Simulation summary

With r²SCAN+rVV10, we obtain for antipolar orthorhombic (Pbca) ZrO2 with Sn on 37.5% of the cation sites (stress-free, one quasi-random Zr20Sn12O64 cell) (remark: not checked against measurements; the monoclinic phase is strongly distorted) a total energy difference with respect to the monoclinic polymorph of 48.7 meV per formula unit.
Calculations on the etch step *Al + *OH + HBr(g) → *Al-Br + H2O(g) (HBr turning OH into H2O) on amorphous Al₂O₃ surface with an OH density of 7.2 nm⁻² (1.11 nm² cell) with r²SCAN+rVV10 (remark: not checked against measurements; a better way to the gas may need less; one patch of a glass that a learned potential made; other bonds change too; the surface is metastable, as it has a lower form) yield a product desorption energy of 0.55 eV.